Calculated properties

Compound & Space group & Case & Theory & Remark & Result \\
\hline
ZrNbC & P-3m1 & 4 + 4 superlattice & HSEsol & - & computed band gap E$_{g}$ 0.0 eV \\
Zr$_{2}$CuAsP & P3m1, trigonal & 2 + 2 superlattice & GGA-PBEsol & - & mean atomic volume 17 Å^3/atom \\
HfZrInN & P2/c, monoclinic & 2 + 2 superlattice & r²SCAN & - & average distance from Hf to its 3 nearest neighbors 2.228 Å; average distance from Zr to its 3 nearest neighbors 2.288 Å \\
Sr3Ca3SeTeS4 & P1, #1 & periodic 1/1 multilayer & GGA-PBEsol & doubtful & average electron effective mass 0.39 m₀ \\
Sr$_{2}$AgHgBi$_{2}$ & P3m1, trigonal & 2 + 2 superlattice & r²SCAN & - & mean atomic volume 32 Å^3/atom \\
Fe$_{3}$Pd$_{4}$Ni & I4/mmm, tetragonal & - & MACE-MPA-0 (machine-learned potential) & - & mean atomic volume 14 Å^3/atom \\
ordered SrGe$_{0.25}$Si$_{0.75}$ & Pmm2, orthorhombic & - & HSE & - & E$_{form}$ -0.5 eV atom⁻¹ \\
TiGaRuIr & F-43m & 1 + 1 superlattice & vdW-DF2 & - & average DOS within approximately ±0.4 eV of the Fermi level 0.304 states/eV per atom \\